Calculated properties

* ordered TlIn0.75Al0.25S2 [P4/nbm, tetragonal]: derived from a search for surface states (r2SCAN+rVV10) fraction of the bulk semilocal band gap retained at the surface 100 %
* SrMg2As2 [Pnma]: derived from a search for surface states (r2SCAN) (remark: may differ on a face or cut of like energy) fraction of the bulk semilocal band gap retained at the surface 90 %
* ordered Ga0.5Al0.5N [Pna2_1, orthorhombic]: derived from a search for surface states (r2SCAN) (remark: may differ on a face or cut of like energy) fraction of the bulk semilocal band gap retained at the surface 75 %
* O2Po [Fm-3m, cubic]: derived from a search for surface states (r2SCAN) (remark: the crystal distorts in a learned potential) fraction of the bulk semilocal band gap retained at the surface 91 %
* Al4O12Si3 [I222, orthorhombic]: derived from a search for surface states (r2SCAN) fraction of the bulk semilocal band gap retained at the surface 85 %
* Ag2Al2Be3Te8Zn [P1, triclinic]: derived from a search for surface states (r2SCAN+rVV10) (remark: may differ on a face or cut of like energy) fraction of the bulk semilocal band gap retained at the surface 100 %
* Sr4GeSi3O8(OH)8 [P1]: derived from a search for surface states (r2SCAN) (remark: may differ on a face or cut of like energy) fraction of the bulk semilocal band gap retained at the surface 86 %
* AgBaFTe [P4/nmm, tetragonal]: derived from a search for surface states (r2SCAN+rVV10) fraction of the bulk semilocal band gap retained at the surface 84 %